r²SCAN+rVV10 run on antipolar Pbca Hf0.5Zr0.5O2 (100) slab in vacuum (4 cation layers), Miller indices referred to a 10.0 × 5.2 × 5.1 Å cell, alternating Hf and Zr planes, clean surface (remark: not checked against measurements) finished: mean bond length of O bound to 2 cations (at the surface) = 1.98 Å, mean Bader charge of O bound to 2 cations (at the surface) = -1.23 e, mean bond length of O bound to 4 cations (at the surface) = 2.22 Å, mean Bader charge of O bound to 4 cations (at the surface) = -1.37 e